First-principles data

optB88-vdW gives Ca substituting for La in La3Pt2In3 (P-62m) (1 in 9) a density of states within about 0.4 eV of the Fermi energy of 0.642 states/eV per atom.

r2SCAN-L predicts that a neutral Sn vacancy (next to 1 Ge and 3 Sn) in Sn3Ge3Si2 (R3m) (32-atom cell) has a density of states within about 0.4 eV of the Fermi energy of 0.238 states/eV per atom.

HISS predicts that orthorhombic NiAl$_{3}$ (nickel trialuminide) (Pnma) has a density of states within about 0.4 eV of the Fermi energy of 0.218 states/eV per atom.

HISS gives rhenium on the tin site in δ-SnAu (1-in-16 replacement) a density of states within about 0.4 eV of the Fermi energy of 0.275 states/eV per atom, a spin polarisation of the electronic states near the Fermi level of 2.35 % and a max. atomic spin moment m$_{s}$ of 3.715 μ_B.